ordered Ta0.5Nb1.5CN(11-20) slab (space group P-6m2), 4.5-Å-thick slab; r²SCAN; mean nearest-neighbour distance 2.029 angstrom; film thickness t from the outermost nuclear positions 3.010 angstrom; minimum interatomic distance 1.966 angstrom
TaNiTe2 (space group Pmna), two-dimensional crystal, 1-layer; r2SCAN+D3(BJ); mean nearest-neighbour distance 2.557 angstrom; thickness excluding van der Waals radii 4.660 angstrom; a 6.214 angstrom; unit-cell edge length b 7.875 angstrom
PdNiF2(11-20) slab (space group R-3m), 8.6-Å-thick slab; GGA-PBEsol; mean nearest-neighbour distance 2.073 angstrom; film thickness t from the outermost nuclear positions 7.426 angstrom; minimum interatomic distance 1.862 angstrom
K3BiO4 (space group P-1), (100) surface, 12.1 Å film; GGA-PBEsol; mean nearest-neighbour distance 2.260 angstrom; film thickness t from the outermost nuclear positions 10.98 angstrom; minimum interatomic distance 2.017 angstrom
CaCoPdGe2(100) slab (space group I-4m2), 6.1-Å-thick slab; GGA-PBEsol; mean nearest-neighbour distance 2.490 angstrom; film thickness t from the outermost nuclear positions 4.563 angstrom; minimum interatomic distance 2.280 angstrom
LaIrIn2(001) slab (space group Cmcm), 8.1-Å-thick slab; r²SCAN; mean nearest-neighbour distance 2.799 angstrom; film thickness t from the outermost nuclear positions 7.049 angstrom; minimum interatomic distance 2.755 angstrom
Zr2V3Pt(10-10) slab (space group P63/mmc), 8.8-Å-thick slab; r²SCAN; mean nearest-neighbour distance 2.578 angstrom; film thickness t from the outermost nuclear positions 7.197 angstrom; minimum interatomic distance 2.353 angstrom
NbCrTe5(010) slab (space group P21/m), 5.7-Å-thick slab; GGA-PBEsol; mean nearest-neighbour distance 2.667 angstrom; film thickness t from the outermost nuclear positions 4.955 angstrom; minimum interatomic distance 2.549 angstrom
Mg3Pb4Se7(100) slab (space group C2/m), 8.3-Å-thick slab; HSE06; mean nearest-neighbour distance 2.710 angstrom; film thickness t from the outermost nuclear positions 6.829 angstrom; minimum interatomic distance 2.638 angstrom
Sn2PtS6 (space group R-3), two-dimensional crystal, 1-layer; HSE06+D3; mean nearest-neighbour distance 2.414 angstrom; thickness excluding van der Waals radii 2.758 angstrom; a 6.228 angstrom
Mg3Y2Cu(10-10) slab (space group P63/mmc), 5.1-Å-thick slab; r²SCAN; mean nearest-neighbour distance 3.008 angstrom; film thickness t from the outermost nuclear positions 3.612 angstrom; minimum interatomic distance 2.859 angstrom
CrB-type LaGa (space group Cmcm), (100) surface, 6.7 Å film; r²SCAN; mean nearest-neighbour distance 2.859 angstrom; film thickness t from the outermost nuclear positions 4.371 angstrom; minimum interatomic distance 2.543 angstrom
Ba2GaSn6 (space group Fm-3m), (110) surface, 10.8 Å film; r²SCAN; mean nearest-neighbour distance 3.114 angstrom; minimum interatomic distance 2.926 angstrom
Ti2Co2Pd(100) slab (space group P4/mbm), 10.1-Å-thick slab; r²SCAN; mean nearest-neighbour distance 2.451 angstrom; film thickness t from the outermost nuclear positions 8.610 angstrom; minimum interatomic distance 2.321 angstrom
Nb5In2(001) slab (space group C2/m), 14.7-Å-thick slab; r²SCAN; mean nearest-neighbour distance 2.804 angstrom; film thickness t from the outermost nuclear positions 12.71 angstrom; minimum interatomic distance 2.705 angstrom
TiRu6Si5(010) slab (space group Cmmm), 18.7-Å-thick slab; r²SCAN; mean nearest-neighbour distance 2.485 angstrom; film thickness t from the outermost nuclear positions 16.79 angstrom; minimum interatomic distance 2.435 angstrom
LaCu2P2(100) slab (space group I4/mmm), 5.8-Å-thick slab; r²SCAN; mean nearest-neighbour distance 2.409 angstrom; film thickness t from the outermost nuclear positions 4.123 angstrom; minimum interatomic distance 2.207 angstrom
monoclinic FeAsO4 (space group P21/c), (001) surface, 11.0 Å film; r²SCAN (remark: not the ground state); mean nearest-neighbour distance 1.708 angstrom; film thickness t from the outermost nuclear positions 10.14 angstrom; minimum interatomic distance 1.622 angstrom
Sr2BiI, thin (11-20)-oriented layer, ≈10-Å-thick layer with the outermost Bi substituted by As, indices in the ordered crystal's lattice basis; GGA-PBEsol; mean nearest-neighbour distance 3.085 angstrom; thickness excluding van der Waals radii 6.937 angstrom; substituent–host nearest-neighbor distance in the film 2.945 angstrom
Sc4TiSb5 (space group I4/mmm), (100) surface, 8.1 Å film; r²SCAN; mean nearest-neighbour distance 2.831 angstrom; film thickness t from the outermost nuclear positions 6.725 angstrom; minimum interatomic distance 2.702 angstrom
MgZr2(10-11) slab (space group C2/m), 10.9-Å-thick slab; r²SCAN; mean nearest-neighbour distance 3.062 angstrom; film thickness t from the outermost nuclear positions 8.975 angstrom; minimum interatomic distance 2.991 angstrom
Fe4Ir, thin (110)-oriented layer, approx. thickness: 9 Å, orientation: {310} (parent cubic basis), substitution: Mn for outermost Fe; GGA-PBEsol; mean nearest-neighbour distance 2.468 angstrom; thickness excluding van der Waals radii 8.388 angstrom; substituent–host nearest-neighbor distance in the film 2.516 angstrom
Co4PtNi3 (space group R3m), (11-20) surface, 5.1 Å film; GGA-PBEsol; mean nearest-neighbour distance 2.358 angstrom; film thickness t from the outermost nuclear positions 4.161 angstrom; minimum interatomic distance 2.317 angstrom
InSiS3 (space group P-31m), two-dimensional crystal, 2-layer; HSE06+D3; mean nearest-neighbour distance 2.235 angstrom; thickness excluding van der Waals radii 10.09 angstrom; mean interlayer spacing ⟨d⟩ 6.736 angstrom